DFT results

Within r²SCAN, an In atom (bonded to 5 O and 1 H; to 5 O without the defect; 2.08 Å from the defect) at an O vacancy holding two H (charge 0; as two H on metals; the missing O was bonded to 3 In and 1 Zn; nearest metals In at 2.1 Å, In at 2.1 Å, Zn at 2.3 Å, In at 2.5 Å and Zn at 2.9 Å) in amorphous InGaZnO_x (In/Ga/Zn molar ratio 3/1/1) (remark: such values missed their lab check, which had only other elements; a learned potential made the glass) is found to have an indium-115 quadrupolar coupling C_Q of -198 MHz and an EFG asymmetry parameter η of 0.36.
Within HSE06 on r2SCAN geometries, an In atom (bonded to 6 O; 2.71 Å from the defect) at interstitial H (charge +1; as a hydroxyl; nearest metals In at 2.6 Å, In at 2.7 Å, In at 2.7 Å, Ga at 2.8 Å and In at 3.0 Å) in amorphous InGaZnO_x (In/Ga/Zn molar ratio 3/2/1) (remark: such values missed their lab check, which had only other elements; a learned potential made the glass; the sign means little, as η is near 1) is found to have an indium-115 quadrupolar coupling C_Q of -217 MHz.
Within LAK on r2SCAN geometries, an In atom (bonded to 5 O; to 6 O without the defect; 3.85 Å from the defect) at an O vacancy with one H 2.8 Å away (charge -1; as H on metal; the missing O was bonded to 2 In and 2 Ga; the metals nearest to the vacant site are In at 1.8 Å, Ga at 1.9 Å, In at 2.2 Å, Ga at 2.5 Å and Ga at 3.6 Å) in a-In-Ga-O (cation ratio In:Ga = 2:1) (remark: such values missed their lab check, which had only other elements; a learned potential made the glass; metals trap two of the electrons, and in HSE06 such forms are almost never as stable as charge +1; includes a lasting rearrangement of the glass) is found to have an indium-115 quadrupolar coupling C_Q of 364 MHz.
Within LAK on r2SCAN geometries, an In atom (bonded to 6 O; to 5 O without the defect; 2.82 Å from the defect) at interstitial H (charge +1; as a hydroxyl; nearest metals In at 2.7 Å, Zn at 2.7 Å, In at 2.8 Å, In at 2.9 Å and In at 3.2 Å) in a-In-Zn-O (cation ratio In:Zn = 5:1) (remark: such values missed their lab check, which had only other elements; a learned potential made the glass; includes a lasting rearrangement of the glass) is found to have an indium-115 quadrupolar coupling C_Q of 339 MHz.
An In atom (with a share of the trapped electrons; neighbours O at 2.10, 2.10 and 2.10 Å; nearest metal In at 2.83 Å; 2.84 Å from the defect) at interstitial H (charge -1; as a hydroxyl; nearest metals In at 2.6 Å, Ga at 2.6 Å, In at 2.7 Å, Ga at 2.8 Å and In at 2.8 Å) in amorphous InGaZnO_x (In/Ga/Zn molar ratio 2/3/1) was studied in r²SCAN (remark: such values missed their lab check, which had only other elements; a learned potential made the glass; metals trap two of the electrons, and in HSE06 such forms are almost never as stable as charge +1; includes a lasting rearrangement of the glass), where its indium-115 quadrupolar coupling C_Q equals -172 MHz and its EFG asymmetry parameter η equals 0.86.
Within LAK on r2SCAN geometries, an In atom (bonded to 5 O; to 4 O without the defect; 2.60 Å from the defect) at interstitial H (charge +1; as a hydroxyl; nearest metals Zn at 2.5 Å, In at 2.6 Å, In at 2.6 Å, In at 2.7 Å and In at 3.1 Å) in amorphous In-Zn oxide (In:Zn = 1:1) (remark: such values missed their lab check, which had only other elements; a learned potential made the glass; includes a lasting rearrangement of the glass) is found to have an indium-115 quadrupolar coupling C_Q of 196 MHz.
An In atom (bonded to 6 O; 2.67 Å from the defect) at interstitial H (charge -1; as a hydroxyl; nearest metals Ga at 2.3 Å, In at 2.7 Å, Zn at 2.7 Å, In at 2.9 Å and In at 3.0 Å) in amorphous InGaZnO_x (In/Ga/Zn molar ratio 2/1/3) was studied in LAK on r2SCAN geometries (remark: such values missed their lab check, which had only other elements; a learned potential made the glass; the structure isn't a minimum in HSE06; it may ionize in a larger cell; metals trap two of the electrons, and in HSE06 such forms are almost never as stable as charge +1), where its indium-115 quadrupolar coupling C_Q equals -316 MHz.
An In atom (bonded to 5 O at 2.04 to 2.19 Å) in a-In-Zn-O (cation ratio In:Zn = 2:1) (pristine, quenched model 3) was studied in r²SCAN (remark: such values missed their lab check, which had only other elements; a learned potential made the glass), where its indium-115 quadrupolar coupling C_Q equals 325 MHz and its EFG asymmetry parameter η equals 0.36.
Within HSE06 on r2SCAN geometries, an In atom (bonded to 6 O; 3.90 Å from the defect) at interstitial H (charge +1; as a hydroxyl; nearest metals In at 2.4 Å, In at 2.7 Å, In at 2.8 Å, In at 2.9 Å and In at 3.7 Å) in In<sub>2</sub>O<sub>3</sub> in the amorphous state (remark: such values missed their lab check, which had only other elements; a learned potential made the glass; the sign means little, as η is near 1) is found to have an indium-115 quadrupolar coupling C_Q of -265 MHz.
Within r²SCAN, an In atom (with a share of the trapped electrons; neighbours O at 2.15, 2.17, 2.24 and 2.49 Å; nearest metal Zn at 2.72 Å; 3.1 Å from the defect) at interstitial H (charge -1; as a hydroxyl; nearest metals Zn at 2.4 Å, Zn at 2.4 Å, In at 2.6 Å, In at 2.7 Å and Ga at 3.1 Å) in amorphous InGaZnO_x (In/Ga/Zn molar ratio 5/1/6) (remark: such values missed their lab check, which had only other elements; a learned potential made the glass; it may ionize in a larger cell; metals trap two of the electrons, and in HSE06 such forms are almost never as stable as charge +1) is found to have an indium-115 quadrupolar coupling C_Q of -310 MHz and an EFG asymmetry parameter η of 0.76.
An In atom (bonded to 6 O at 2.11 to 2.35 Å) in a-In-Ga-O (cation ratio In:Ga = 1:1) (pristine, quenched model 6) was studied in HSE06 on r2SCAN geometries (remark: such values missed their lab check, which had only other elements; a learned potential made the glass), where its indium-115 quadrupolar coupling C_Q equals 279 MHz.
Within HSE06 on r2SCAN geometries, an In atom (bonded to 5 O; 2.94 Å from the defect) at interstitial H (charge +1; as a hydroxyl; nearest metals Zn at 2.3 Å, Zn at 2.4 Å, Zn at 2.5 Å, Ga at 2.6 Å and In at 2.9 Å) in non-crystalline InGaZnO<sub>4</sub> formed by cooling at 3 kelvin per picosecond (remark: such values missed their lab check, which had only other elements; a learned potential made the glass; includes a lasting rearrangement of the glass) is found to have an indium-115 quadrupolar coupling C_Q of 395 MHz.